[DFT-r2SCAN] Zr₂ScMgN₄ (I-4m2): least plasma energy over polarisations = 4.08 eV, ratio of the second-greatest to the greatest of the three principal plasma energies = 1, share of sunlight that a flat surface absorbs = 53 %, transmittance of daylight through a film 10 nm thick = 89 %, plasmonic quality −ε1/ε2 at 633 nm = 0.00, reflectance at 633 nm = 5 %